We ran PBEsol on HSE06 geometries on the vacancy-S pair (VGa–SAs) in cubic GaAs (charge 0, spin 1, about Cs symmetry, nucleus: As with 3 Ga at 2.44 to 2.47 Å, 3.61 Å from the atom with the most spin) (remark: the ground state is unsure) and found that its eQV_zz/h at the ⁷⁵As nucleus is 28.7 MHz and its spin density integrated over the atom's Voronoi cell is 0.162 electrons.